First-principles data

Q: What does HSE06 on r2SCAN geometries give for an In atom (bonded to 5 O; 2.54 Å from the defect) at interstitial H (charge +1; as a hydroxyl; nearest metals In at 2.5 Å, Zn at 2.6 Å, Zn at 2.8 Å, Ga at 2.9 Å and Zn at 3.2 Å) in low-density non-crystalline InGaZnO4 (mass density 5.53 g/cm³) (remark: such values missed their lab check, which had only other elements; a learned potential made the glass)?
A: The ¹¹⁵In quadrupolar coupling constant C_Q is -190 MHz.

Task: estimate the HSE06 on r2SCAN geometries result for an In atom (bonded to 5 O; 3.87 Å from the defect) at an O vacancy (charge +2; the missing O was bonded to 3 In and 1 Zn; nearest metals Zn at 2.1 Å, In at 2.4 Å, In at 2.7 Å, In at 2.8 Å and Ga at 3.2 Å) in a-In–Ga–Zn–O with cation ratio In:Ga:Zn = 4:1:1 (remark: such values missed their lab check, which had only other elements; a learned potential made the glass; includes a lasting rearrangement of the glass).
Answer: ¹¹⁵In quadrupolar coupling constant C_Q 212 MHz